Computed values

Os3RuSe8 (#148) | DFT (LDA) (remark: doubtful: it includes the strain energy of another functional's geometry) | energy of mixing ΔE_mix (reference states: RuSe2 and OsSe2, both in space group Pa-3) -0.905 meV atom⁻¹
OsRuSe4 (P21/c) | mBEEF (remark: doubtful: it includes the strain energy of another functional's geometry) | energy of mixing ΔE_mix (reference states: RuSe2 and OsSe2, both in space group Pa-3) -1.397 meV atom⁻¹